First-principles data

Compound, System, Method, Remark, Result
AlH2(N(CH3)3)* decomposition to AlH2* and N(CH3)3* over Pt(111), -, r2SCAN+rVV10//rev-vdW-DF2, "the same calculation in rev-vdW-DF2 missed its lab check; a pose with a barely broken bond is lower; the path may rise further; only an estimate, as no saddle converged; further bonds break past the saddle", barrier height from the adsorbed reactant to the transition state 0.25 eV
reaction Co(tmeda)Cl2* → Co(CH3N(CH3)CH2CHN(CH3)CH3)Cl2* + H* on Si-terminated CoSi2(111) precovered with 6.1 I per nm², "1.49 nm² cell, tmeda: tetramethylethylenediamine", r2SCAN+rVV10//rev-vdW-DF2, "the same calculation in rev-vdW-DF2 missed its lab check on clean surfaces' barriers; an adsorbed state may be short-lived; the barrier may be too high, as the path starts above the reactants' lowest state; the layer rearranges into a higher form than its reference, and a lower one may exist; the search may have missed a lower arrangement of the layer", barrier height from the adsorbed reactant to the transition state 2.23 eV
reaction Ni(tmeda)Cl2* → NiCl2* + tmeda* on Ni/Si-terminated NiSi(111) precovered with 2.6 H per nm², "1.54 nm² cell, tmeda: tetramethylethylenediamine", RPBE//rev-vdW-DF2, "an adsorbed state may be short-lived; the path may rise further; only an estimate, as no saddle converged; may be bound too weakly, as this method favours another spin", barrier height from the adsorbed reactant to the transition state 0.21 eV
PF2O(ads) → PFO(ads) + F(ads) on the Co(0001) surface, -, optB88-vdW//rev-vdW-DF2, the same calculation in rev-vdW-DF2 missed its lab check, barrier height from the adsorbed reactant to the transition state 0.96 eV
surface reaction SiBr2(a) → SiBr(a) + Br(a) on the Si termination of NbSi2(10-12) in the presence of 15.6 preadsorbed Si atoms per nm², supercell area of 1.53 nm², rev-vdW-DF2, this method missed its lab check on clean surfaces' barriers; the surface itself rearranges; an adsorbed state may be short-lived; the layer has a lower arrangement that the search missed; the layer is metastable, barrier height from the adsorbed reactant to the transition state 0.36 eV
reaction Sc(MeCp)3* → Sc(cyclo[C(CH2)CHCHCHCH])(MeCp)2* + H* on Al/Sc-terminated Al3Sc(111) precovered with 6.9 CH3 per nm², supercell area of 2.03 nm², rev-vdW-DF2, "this method missed its lab check on clean surfaces' barriers; the surface itself rearranges; the layer rearranges into a higher form than its reference, and a lower one may exist", barrier height from the adsorbed reactant to the transition state 1.38 eV; ETS − E(gas-phase reactant) 0.80 eV
conversion of adsorbed CH3OH to adsorbed CH2OH plus adsorbed hydrogen on Ru(10-15) covered beforehand by 1.2 DMPD per nm², "1.69 nm² cell, dmpd: 2,4-dimethylpentadienyl", RPBE//rev-vdW-DF2, -, barrier height from the adsorbed reactant to the transition state 0.71 eV; reverse barrier referenced to the products adsorbed separately 0.94 eV
the reaction H2* → 2 H* on Mo(321) precovered with 6.3 I per nm², 1.11 nm² cell, rev-vdW-DF2, this method missed its lab check on clean surfaces' barriers; an adsorbed state may be short-lived; getting through the layer probably has a higher barrier; the saddle is mainly another motion than the bond's breaking, barrier height from the adsorbed reactant to the transition state 0.05 eV
CHCHCHCHC* → CCHCHCHC* + H* step on a θ-CuAl2(101) slab with mixed Al/Cu termination, -, r2SCAN+rVV10//rev-vdW-DF2, the same calculation in rev-vdW-DF2 missed its lab check; the surface itself rearranges, barrier height from the adsorbed reactant to the transition state 1.32 eV
"*CH3CH2I → *C2H5 + *I on CH2CHCH2*-precovered Rh(111), 3.0 CH2CHCH2* nm⁻²", supercell area of 1.01 nm², r2SCAN+rVV10//rev-vdW-DF2, the same calculation in rev-vdW-DF2 missed its lab check on clean surfaces' barriers; the slab's lower magnetic state isn't used, barrier height from the adsorbed reactant to the transition state 0.42 eV; reverse barrier referenced to the products adsorbed separately 2.02 eV; ΔETS relative to the clean surface (gas-phase reference for both) 0.42 eV
the reaction Zr(N(CH3)2)3* → Zr(N(CH3)2)2* + N(CH3)2* on Al-terminated D023-ZrAl3(110), -, r2SCAN+rVV10//rev-vdW-DF2, the same calculation in rev-vdW-DF2 missed its lab check, barrier height from the adsorbed reactant to the transition state 1.09 eV
dissociation of adsorbed Ir(CH2CHCH2)3 into adsorbed Ir(CH2CHCH2)2(CH2CCH2) and H on O-precovered Ir(211) (7.7 O atoms per nm²), supercell area of 1.82 nm², optB88-vdW//rev-vdW-DF2, the same calculation in rev-vdW-DF2 missed its lab check on clean surfaces' barriers, barrier height from the adsorbed reactant to the transition state 1.72 eV; ETS − E(gas-phase reactant) -0.66 eV
the reaction Al(CH3)3* → Al(CH3)2* + CH3* on Al/Ni-terminated NiAl(110) precovered with 2.1 PF3 per nm², 0.94 nm² cell, optB88-vdW//rev-vdW-DF2, the same calculation in rev-vdW-DF2 missed its lab check on clean surfaces' barriers, barrier height from the adsorbed reactant to the transition state 0.22 eV; ETS − E(gas-phase reactant) -0.74 eV; ΔETS relative to the clean surface (gas-phase reference for both) -0.01 eV
reaction Pt(MeCp)(CH3)2* → Pt(CH3)2* + (MeCp)* on Si-terminated PtSi(011) (axes b < a < c), -, optB88-vdW//rev-vdW-DF2, the same calculation in rev-vdW-DF2 missed its lab check, barrier height from the adsorbed reactant to the transition state 0.33 eV
reaction Mo(CH3C(CH2)(CH3)N)((CH3)3CN)* → Mo((CH3)3CN)* + CH3C(CH2)(CH3)N* on Mo/Si-terminated tetragonal MoSi2(110), -, r2SCAN+rVV10//rev-vdW-DF2, the same calculation in rev-vdW-DF2 missed its lab check, barrier height from the adsorbed reactant to the transition state 1.51 eV
CH2CHC* → CHCHC* + H* on Al/Cu-terminated η2-CuAl(001) (axes b < c < a), -, optB88-vdW//rev-vdW-DF2, the same calculation in rev-vdW-DF2 missed its lab check, barrier height from the adsorbed reactant to the transition state 1.51 eV
"RuH2(PF3)(a) → RuH2(a) + PF3(a), RuAl(110), Al/Ru termination", -, RPBE//rev-vdW-DF2, a ligand is bound by another atom than usual; the saddle has no imaginary mode on a rigid slab, barrier height from the adsorbed reactant to the transition state 0.06 eV
H2* → 2 H* on aluminum/cobalt-terminated CoAl(110) precovered with 3.3 N(CH3)2* per square nanometre, supercell area of 0.91 nm², optB88-vdW//rev-vdW-DF2, the same calculation in rev-vdW-DF2 missed its lab check on clean surfaces' barriers; the saddle is mainly another motion than the bond's breaking, barrier height from the adsorbed reactant to the transition state 0.15 eV; reverse barrier referenced to the products adsorbed separately 1.41 eV; ETS − E(gas-phase reactant) 0.04 eV
the reaction WCl6* → WCl5* + Cl* on Si-terminated tetragonal WSi2(112) precovered with 3.2 N(CH3)2 per nm², 1.24 nm² cell, rev-vdW-DF2, this method missed its lab check on clean surfaces' barriers; it may split as it lands, barrier height from the adsorbed reactant to the transition state 0.08 eV
SiHI* dissociation to SiI* + H* over Si-terminated HfSi(210) (lattice constants b < c < a), -, rev-vdW-DF2, this method missed its lab check, barrier height from the adsorbed reactant to the transition state 0.51 eV
the reaction SiH3N(CH3)2* → SiH2N(CH3)2* + H* on Si-terminated C54-TiSi2(111) precovered with 5.9 I per nm², 1.36 nm² cell, r2SCAN+rVV10//rev-vdW-DF2, the same calculation in rev-vdW-DF2 missed its lab check on clean surfaces' barriers; an adsorbed state may be short-lived; the layer has a lower arrangement that the search missed; the saddle has no imaginary mode on a rigid slab; the surface itself rearranges, barrier height from the adsorbed reactant to the transition state 0.77 eV
CH2* scission to CH* + H* on Si-terminated IrSi (011) (axis convention b < a < c) precovered by 7.6 Si nm⁻², supercell area of 1.57 nm², rev-vdW-DF2, this method missed its lab check on clean surfaces' barriers, barrier height from the adsorbed reactant to the transition state 1.29 eV; reverse barrier referenced to the products adsorbed separately 1.74 eV; ΔETS relative to the clean surface (gas-phase reference for both) -0.76 eV
decomposition of SiH2I2* to SiHI2* + H* over silicon-terminated Mo3Si(110) with preadsorbed chlorine (8.9 atoms/nm²), supercell area of 1.35 nm², r2SCAN+rVV10//rev-vdW-DF2, "the same calculation in rev-vdW-DF2 missed its lab check on clean surfaces' barriers; it may split as it lands; the barrier may be too high, as the path starts above the reactants' lowest state; the surface itself rearranges; the layer rearranges into a higher form than its reference, and a lower one may exist", barrier height from the adsorbed reactant to the transition state 2.68 eV